Simulation summary

Crystal	Space group	Theory	Mean atomic volume [A^3/atom]
LiLuO2	No. 141	DFT-r2SCAN	11.8
H2STa4Zr	No. 129	DFT-r2SCAN	14.9
As17H17S23	No. 1	r2SCAN+rVV10	20.9
BeCuGaSe4Sr	No. 144	DFT-r2SCAN	23.0
CuMg30GaV16O72	P3	DFT-r2SCAN	9.9
CaN2Sn	No. 33	r2SCAN+rVV10	16.3
H2O2Yb	No. 164	r2SCAN+D4	11.1
InLa3Se6	No. 36	r2SCAN+rVV10	30.0